formula & system & method & remark & zinc-67 quadrupolar coupling C_Q [MHz] \\
\hline
amorphous InGaZnO4 of low density (4.75 g/cm³) & Zn atom (bonded to 4 O at 1.92 to 2.05 Å), defect-free, quenched sample 6 & r²SCAN with semicore states & such values missed their lab check; a learned potential made the glass & 21.3 \\